DFT results

Mo2IrCu (Pmm2, #25), at 2 GPa by DFT (PBEsol) -> N(EF) 0.689 states/eV per atom, Fermi velocity averaged over the Fermi surface 3.999 10⁵ m/s
TaNbCN (P3m1, #156), +1.2% biaxial strain in the (11-20) plane by PET-OMat-S (machine-learned potential) -> V/N 14.0 Å3/atom
TiSiO4 (Cmmm) by DFT (PBE) -> V/N 9.4 Å3/atom
CsPbCl2Br (P4/mmm) by SevenNet-l3i5 (machine-learned potential) -> isotropic shear modulus μ (Hill approximation) 8.24 GPa, Hill-averaged Young's modulus 21.66 GPa, C11 44.54 GPa, C12 7.16 GPa, C13 6.98 GPa, C33 43.55 GPa
WS2, sheet, -1% biaxial strain in its plane by PBE+SOC -> calculated band gap Eg 1.61 eV
Sr4Al2TaNbO12 (I4/mmm, #139) by MACE-MPA-0 (machine-learned potential) -> isotropic shear modulus μ (Hill approximation) 99.07 GPa, Hill-averaged Young's modulus 246.2 GPa, C11 311.1 GPa, C12 107.1 GPa, C13 95.41 GPa, C33 233.8 GPa
Fe2Co2PtNi3 (Pmm2, #25), -1.6% uniaxial strain along [100] by DFT (PBE) -> N(E) within ~0.2 eV of EF 0.751 states/eV per atom, spin polarisation near the Fermi level -58.15 %, largest atomic spin magnetic moment 2.970 μB, E_strain 1.504 meV atom⁻¹, uniaxial stress σ (positive in tension) -2.354 GPa
Hf2TaNbC4 (C2/m, #12), +3.38% shear strain between [010] and [100] by MACE-MPA-0 (machine-learned potential) -> E_strain 9.376 meV atom⁻¹, tangential stress 7.513 GPa
InGa3P4 (Cm, #8), +2.4% biaxial strain in the (100) plane by DFT (PBEsol) -> V/N 22.1 Å3/atom
rock salt ZnTe (Fm-3m, #225) by DFT (PBEsol) -> C44 17.69 GPa, Poisson's ratio νH in the Hill approximation 0.334, longitudinal wave velocity of the polycrystalline aggregate 3.698 km/s, transverse wave speed cT in a polycrystalline solid 1.848 km/s, θD from elastic constants 218.0 K; vs measured: ZnTe (F-43m): Poisson's ratio = 0.31, longitudinal speed of sound = 3.8 km/s (298 K); ZnTe (zincblende, F-43m): Debye temperature = 223 K (from elastic constants, low-temperature limit)
Ge5Sn3 (Amm2, #38), at 5 GPa by DFT (PBEsol) (remark: doubtful) -> N(E) within ~0.2 eV of EF 0.068 states/eV per atom
TaSbO5 (Pm, #6) by rSCAN -> electron band mass 0.50 m_0